DFT results

At the PBEsol level, KIF6 (R-3) (remark: without LO-TO splitting) shows a highest zone-center phonon of 559 cm-1.

According to HSE06, CsScGeBr6 (P312) (+3% shear strain between [11-20] and [0001]) has a computed band gap of 3.90 eV.